Simulation summary

P vacancy near the interface of coherently strained In<sub>0.5</sub>Ga<sub>0.5</sub>P on GaAs(001), 6.3 Å into the In0.5Ga0.5P from interface 1, at a site bonded to 2 Ga + 2 In by HSE06 (remark: one site in one model; a metastable level; this method missed its lab check) → vertical level above valence band of GaAs (charge +1 to 0) 1.31 eV, relaxation energy after the vertical transition (charge +1 to 0) 0.47 eV, vertical level above valence band of GaAs (charge 0 to +1) 0.44 eV, relaxation energy after the vertical transition (charge 0 to +1) 0.40 eV, mass-weighted displacement ΔQ between the charge states (+1/0) 5.2 amu^½ Å
V_As near the HfO<sub>2</sub>/GaAs(110) interface, 0.9 Å into the GaAs from interface 1, the upper (110) face of GaAs against HfO2, at a site bonded to 3 Ga + 1 Hf by HSE06 (remark: one site in one model; a metastable level; includes a wider rearrangement of the stack; not converged with the cell's size; this method missed its lab check; includes rebonding) → vertical level above valence band of GaAs (charge 0 to -1) 1.33 eV, relaxation energy after the vertical transition (charge 0 to -1) 0.81 eV, vertical level above valence band of GaAs (charge -1 to 0) -0.33 eV, relaxation energy after the vertical transition (charge -1 to 0) 0.84 eV, mass-weighted displacement ΔQ between the charge states (0/-1) 17.1 amu^½ Å
As vacancy near the interface of pseudomorphic Al<sub>0.25</sub>Ga<sub>0.75</sub>As on GaAs(001), 0.7 Å into the GaAs from interface 1, at a site bonded to 4 Ga by HSE06 (remark: one site in one model; one charge is only metastable; this method missed its lab check) → vertical level above valence band of GaAs (charge +2 to +1) 0.40 eV, relaxation energy after the vertical transition (charge +2 to +1) 0.64 eV, mass-weighted displacement ΔQ between the charge states (+2/+1) 11.5 amu^½ Å